a single Cu adatom on Mo(110) with Zr in a quarter of its top layer was studied in r2SCAN+rVV10 (remark: not checked against measurements; the added element's arrangement is assumed), where its hopping diffusion barrier in the easiest direction equals 0.682 eV.
a single Cu adatom on Cu(100) with a quarter monolayer of I was studied in RPBE (remark: not checked against measurements; the added element's arrangement is assumed), where its hopping diffusion barrier in the easiest direction equals 0.403 eV.